Computed values

We ran strained cells' levels (r2SCAN, without spin-orbit coupling) on KBiTeSe (R3m, #160) (temperature: 900, bands: hse06, carriers: holes, doping: 19) and found that its holes' deformation potential is 1.7 eV. We ran r²SCAN on YScH₂O₂ (P-4m2, #115) and found that its formation energy is -2.4 eV per atom.